With r²SCAN, we obtain for Sn4HgSe5 (C2/m) a lattice parameter a of 13.95 Å, a unit-cell parameter b of 4.209 Å, a unit-cell parameter c of 10.26 Å, a density ρ of 6.672 g/cm³, a mean nearest-neighbour distance of 2.908 Å and an interaxial angle β in the conventional cell of 117.7 deg.
Calculations on the (100) orthorhombic BaSrMgAs2 surface (Cmc21, no. 36) (9.0 Å film) with HSE yield a surface energy per unit area of 0.84 J/m².
Calculations on triclinic Tl4C2Se5S (P1, no. 1) with PET-OMat-S (machine-learned potential) (remark: doubtful: it relaxed to a cell whose proportions differ from the given one's by over 8%) yield a Debye temperature from elastic wave velocities of 73.36 K.
With r2SCAN+rVV10, we obtain for the (110) cubic LiNi2Si surface (Fm-3m, no. 225) (5.8 Å film) a density of states within about 0.2 eV of the Fermi energy of 0.498 states/eV per atom.
With r²SCAN, we obtain for the (010) monoclinic ScInZnSe3 surface (P21/m, no. 11) (7.7 Å film) a valence band maximum below the vacuum level of 5.06 eV.
Calculations on the (010) orthorhombic InGaAl3Sb5 surface (Imm2, no. 44) (8.8 Å film) with PBEsol+D3(BJ) yield a calculated direct gap Eg,dir of 0.725 eV.
Calculations on the (110) cubic MgRhCuSn surface (F-43m, no. 216) (4.4 Å film) with BEEF-vdW yield a WF of 3.90 eV.
With HSE, we obtain for Ga_{In}× in trigonal InGa4BP6 (P3m1, no. 156) (48-atom cell, from the pure elements) (remark: doubtful: it includes the strain energy of another functional's geometry) a defect formation enthalpy ΔHf of -0.80 eV.
With GGA-PBEsol, we obtain for orthorhombic YMoO3 (Pnma, no. 62) (remark: not the ground state) a magnetization M of 0.15 μB per atom.
With HSE, we obtain for the (100) tetragonal Sn2HgBi2 surface (P4/mbm, no. 127) (4.3 Å film) a density of states within about 0.2 eV of the Fermi energy of 0.071 states/eV per atom.
With r2SCAN+SOC, we obtain for Hf_{Ti} in monoclinic TiNb5 (C2/m, no. 12) (1 in 4) a density of states within about 0.4 eV of the Fermi energy of 1.386 states/eV per atom.
Experiment gives bulk Si (Fd-3m) a smallest direct gap of 3.3 eV (approximate direct optical transition threshold). Calculations on the (10-11) surface of hexagonal diamond Si (P63/mmc) (4.4 Å film, hydrogen-capped) with HSE12s yield a calculated direct gap Eg,dir of 2.739 eV.
With mBEEF, we obtain for Te_{S} (next to 2 Ag and 2 As) in monoclinic Ag2AsS3 (Cm, no. 8) (1 in 15) a density of states within about 0.4 eV of the Fermi energy of 0.230 states/eV per atom.
Calculations on the (110) surface of Co4ZnGa3 (P4/mmm) (4.0 Å film) with GGA-PBEsol yield a density of states within about 0.2 eV of the Fermi energy of 1.280 states/eV per atom, a spin polarization around the Fermi energy of -64.80 % and a maximum atom-resolved spin moment of 1.351 μB.
Calculations on the (100) tetragonal BaPt4Si4 surface (I4/m, no. 87) (4.2 Å film) with BLYP yield a WF of 3.97 eV.
Calculations on the (010) monoclinic Ta2Nb7 surface (C2/m, no. 12) (9.3 Å film) with GGA-PBEsol yield a surface energy per unit area of 2.37 J/m².
Calculations on orthorhombic TiV3O8 (Immm, no. 71) with WC yield a density of states within about 0.4 eV of the Fermi energy of 0.488 states/eV per atom, a spin polarization around the Fermi energy of 88.66 % and a maximum atom-resolved spin moment of 0.975 μB.
With HSE, we obtain for a two-dimensional (2D) nanosheet of rhombohedral Ge6SnTe8 (R-3, no. 148) (2 layers) a calculated electronic band gap of 0.43 eV.
With PBEsol+DMFT, we obtain for a (110)-oriented film of FeSi2 (iron disilicide) (about 8 Å thick, with Cr for the outermost Fe) a largest long-lived d-shell local moment in the paramagnetic state of 2.916 μB and a largest instantaneous d-electron local moment of 3.281 μB.
Calculations on the (11-20) rhombohedral RbAlSbH surface (R3m, no. 160) (17.5 Å film) with HSE yield a surface energy per unit area of 0.38 J/m².
With r²SCAN, we obtain for Pd substituting for Cu (site 2 of 5) in Co3Ni2Cu5 (P3m1) (5% Pd) a density of states within about 0.4 eV of the Fermi energy of 0.645 states/eV per atom and a maximum atom-resolved spin moment of 2.016 μB.
Calculations on cubic ScZrRu2 (Fm-3m, no. 225) with GGA-PBEsol (remark: doubtful: the average over energy may be far from the value at the Fermi level itself, and can even change the other way) yield a density of states within about 0.4 eV of the Fermi energy of 0.505 states/eV per atom.
Calculations on Hf_{i}× in monoclinic HfTiN (C2/m, no. 12) (36-atom cell) with GGA-PBEsol yield a density of states within about 0.4 eV of the Fermi energy of 0.630 states/eV per atom.
Calculations on Sr_{Ba} in tetragonal BaMg2AgGa (I4mm, no. 107) (1 in 5) with HSE yield a density of states within about 0.4 eV of the Fermi energy of 0.501 states/eV per atom.